Computed values

FeCo2Pd in P4mm by PBE → net spin moment 1.63 μ_B/atom
KN3 in C2/m by LDA → calculated band-gap energy 4.01 eV